Calculated properties

crystal  symmetry  method  surface energy γ [J m-2]
PtBe$_4$Al(11-20) surface  P-6m2  r2SCAN  1.64
KBa$_3$AgHgSb$_2$(011) surface  Pmm2  r2SCAN  0.39